Calculations on β-Al0.5In0.25Ga1.25O3/β-Ga2O3 on β-Al1.25In0.25Ga0.5O3(−201) with a dielectric-dependent hybrid + SOC (remark: this method failed a lab check: barrier for holes) yield a barrier height for holes going from β-Al$_{0.5}$In$_{0.25}$Ga$_{1.25}$O$_{3}$ to β-Ga$_{2}$O$_{3}$ of 0.161 eV.
With r2SCAN+rVV10 with HSE06 band edges, we obtain for the Ta$_{3}$S$_{2}$(010) (Aem2)/Cu$_{3}$NbS$_{4}$(110) (P$\bar{4}$3m) interface (remark: this method failed a lab check: a barrier's change between two metals on one substrate) an n-SBH of 1.73 eV and a p-SBH of 0.84 eV.
Calculations on P21/c Bi2O3(010) on P3121 Te(10-10) with r2SCAN+rVV10 yield an ideal work of separation of 0.33 J/m^2, a smallest cross-interface atomic separation of 2.38 Å and an interface dipole potential of -0.56 eV.
Calculations on CuI(100) (F$\bar{4}$3m) deposited on InP(100) (F$\bar{4}$3m), lattice match 2 with r2SCAN+rVV10 with HSE06 band edges (remark: not checked against measurements) yield a barrier height for holes going from CuI to InP of 0.66 eV and a barrier height for electrons going from InP to CuI of 1.83 eV.
With r²SCAN, we obtain for a Sn gate on a-HfO$_{2}$ (remark: a learned potential made the glass) a vacuum WF of the gate electrode with the dielectric removed of 4.227 eV and an unrelaxed work of separation of 0.501 J/m^2.
With r2SCAN+rVV10, we obtain for the Co(0001)/KCl(001) (rock salt structure) interface an interfacial spacing d of 2.78 Å.
Calculations on amorphous Ga0.8Al0.2O1.5 on GaN with r2SCAN with hybrid band edges (remark: a learned potential made the glass; this method failed a lab check: barrier for electrons) yield a conduction-edge offset (Ga$_{0.8}$Al$_{0.2}$O$_{1.5}$ minus GaN) of 0.595 eV.
Calculations on SnO$_{2}$(110) (P4$_{2}$/mnm) deposited on CaO$_{2}$(001) (I4/mmm) with r2SCAN+rVV10 with HSE06 band edges yield a barrier height for holes going from SnO$_{2}$ to CaO$_{2}$ of -2.04 eV and a barrier height for electrons going from CaO$_{2}$ to SnO$_{2}$ of -4.29 eV.
With r2SCAN with HSE06 band edges, we obtain for AlGaAs$_{2}$(110) with a Cr$_{3}$Ga overlayer (remark: this method failed its lab check) an n-SBH of 0.77 eV and a p-SBH of 0.97 eV.
Calculations on Immm Ti3B4(001) on F-43m ScAuSn(110) with r2SCAN+rVV10 with HSE06 band edges (remark: this method failed a lab check: a barrier's change between two metals on one substrate) yield an n-SBH of 0.29 eV and a p-SBH of -0.14 eV.
With HSE06 + SOC, we obtain for the junction between InAs and In$_{0.9375}$Al$_{0.0625}$As$_{0.625}$P$_{0.375}$ on a (001) GaSb substrate a barrier height for electrons going from InAs to In$_{0.9375}$Al$_{0.0625}$As$_{0.625}$P$_{0.375}$ of 0.253 eV, a barrier height for holes going from InAs to In$_{0.9375}$Al$_{0.0625}$As$_{0.625}$P$_{0.375}$ of 0.089 eV, a theoretical E$_{g}$(InAs) of 0.263 eV and a theoretical E$_{g}$(In$_{0.9375}$Al$_{0.0625}$As$_{0.625}$P$_{0.375}$) of 0.605 eV.
Calculations on the LiPb(11$\bar{2}$0) (R$\bar{3}$m)/MgMoO$_{4}$(010) (C2/m) interface with r2SCAN+rVV10 with HSE06 band edges (remark: this method failed a lab check: a barrier's change between two metals on one substrate) yield an n-SBH of 0.67 eV and a p-SBH of 4.45 eV.